| Formula | Symmetry | Case | Theory | Remark | Work function [eV] |
|---|---|---|---|---|---|
| (010)-oriented Cu2I3 surface | Cc | 12.3-Å-thick slab | BEEF-vdW | - | 5.97 |
| (11-20)-oriented CaGa2Pt2Sc surface | P-3m1 | 8.7-Å-thick slab | optB88-vdW | - | 4.05 |
| (010)-oriented In4La3Mg2 surface | C2/m | 7.4-Å-thick slab | r²SCAN | - | 3.60 |
| PdPtSeTe3 | - | neutral V_Se in a sheet, 24-atom simulation cell | BEEF-vdW | doubtful | 5.64 |
| CoNiCu6 | P3m1 | (11-20) surface, 3.7 Å film | HSE | - | 4.19 |
| BaAg | - | (010) film, about 10 Å thick, with Cu for the outermost Ag | optB88-vdW | - | 1.47 |
| (110)-oriented MnTiW2 surface | F-43m | 10.8-Å-thick slab | GGA-PBEsol | - | 4.78 |
| ordered Zr0.25Ti0.75Te2 | R-3m | nanosheet, layer count 2 | DFT-LDA | - | 5.12 |
| (001)-oriented GeMnSc surface | I4/mmm | 13.4-Å-thick slab | DFT-LDA | - | 3.59 |
| (100)-oriented CaCuGa2Pt surface | P4/nmm | 4.3-Å-thick slab | SG4 | - | 3.12 |
| (001)-oriented CaGe2Pt4 surface | P42/mnm | 5.9-Å-thick slab | r²SCAN | - | 4.42 |
| LaNi2PSn | - | film, in (100) orientation,, ~11 Å thick, indexed on the ordered crystal's axes, outermost La replaced by Y | GGA-PBEsol | - | 4.18 |
| (010)-oriented PtSi2 surface | Pnnm | 12.0-Å-thick slab | HSE12+SOC | - | 4.78 |
| (10-10)-oriented ScZn6Zr2 surface | P6/mmm | 12.8-Å-thick slab | r²SCAN+rVV10 | - | 4.55 |
| AgHfNb | - | film, in (100) orientation,, thickness t ≈ 8 Å | HSE | - | 3.63 |
| La2Y2Ge2O | I4/mmm | (100) surface, 6.8 Å film | r²SCAN+D3(BJ)-ATM | - | 3.13 |
| Fe5Co3PdNi | P4mm | (110) surface, 3.8 Å film | GGA-PBEsol | - | 4.81 |
| (100)-oriented LaP2PdRh surface | P4/nmm | 4.2-Å-thick slab | rVV10 | - | 4.10 |
| HfSe8Ta2Ti | Cm | nanosheet, layer number N = 1 | rVV10 | - | 5.10 |
| ZrTiSn | P4/nmm | (101) surface, 10.6 Å film | HSE | - | 2.78 |
| (100)-oriented CuInMg4 surface | C2/c | 7.6-Å-thick slab | r²SCAN | - | 3.54 |
| (110)-oriented Nb4Pt3Rh surface | P4/mmm | 7.9-Å-thick slab | r²SCAN | - | 4.50 |
| WPt4Cu3 | I4/mmm | (100) surface, 5.8 Å film | GGA-PBEsol | - | 5.25 |
| (101)-oriented CaSc4Zn5 surface | P4/mmm | 13.2-Å-thick slab | r²SCAN+D3(BJ) | - | 3.45 |